DFT results

compound  symmetry  system  functional  remark  result
Ti₅TaSb₂  P4̄m2, #115  -  mBEEF  -  D(E) averaged from about 0.2 eV below to about 0.2 eV above EF 1.478 states/eV per atom
Au₂Ge₂BiSb  Pm, #6  +0.5% uniaxial strain along [001]  PBEsol  -  D(E) averaged from about 0.2 eV below to about 0.2 eV above EF 0.442 states/eV per atom
beta-V2N  P-31m  -  PBEsol  -  D(E) averaged from about 0.2 eV below to about 0.2 eV above EF 0.542 states/eV per atom
SrPb₂Bi  P4/mmm, #123  +1.6% biaxial strain in the (110) plane  r2SCAN  doubtful  D(E) averaged from about 0.2 eV below to about 0.2 eV above EF 0.568 states/eV per atom
RhNiCu₂  Fm3̄m, #225  on the lattice of RhNiZn2  WC  -  D(E) averaged from about 0.2 eV below to about 0.2 eV above EF 1.462 states/eV per atom; mean Fermi speed 1.706 10⁵ m/s; spin polarization near the Fermi level -65.93 %; largest atomic spin magnetic moment 0.610 μB
Ta₃Al₂Si₄  C2, #5  -  r2SCAN  -  D(E) averaged from about 0.2 eV below to about 0.2 eV above EF 0.181 states/eV per atom
MoN (molybdenum mononitride)  P6₃/mmc, #194  -0.5% uniaxial strain along [0001]  rev-vdW-DF2  -  D(E) averaged from about 0.2 eV below to about 0.2 eV above EF 0.387 states/eV per atom; strain energy 0.563 meV atom⁻¹; uniaxial stress σ (positive in tension) -3.277 GPa
W₃N₂  R3̄c, #167  -  LDA  -  D(E) averaged from about 0.2 eV below to about 0.2 eV above EF 0.478 states/eV per atom